monoclinic Rb3KCu2Sb2 [Pm]
functional: HSE06
⟨d⟩ from the Sb site to its 2 NNs: 2.518 Å